First-principles data

Zr_Ti at the 180° domain wall parallel to (100) in the tetragonal phase of BaTiO3, epitaxially strained to SrTiO3 (a and b fixed), charge state q = 0, defect at fractional coordinates (0.5, 0.5, 0.5) of the non-polar parent cell, one defect per 65 Å² of wall; r2SCAN on r2SCAN+rVV10 geometries (remark: not checked against measurements); defect–domain-wall binding energy (positive = attractive) 0.027 eV; absolute domain-to-domain energy difference of the defect 0.000 eV
La substituting for Al at the 180° domain wall on (10-10) in wurtzite AlN, inversion domain boundary of zigzag IDB* type, charge state 0, wall area per defect 93 Å²; r2SCAN+rVV10 (remark: not checked against measurements; a deeper place may be missing); defect–domain-wall binding energy (positive = attractive) 0.054 eV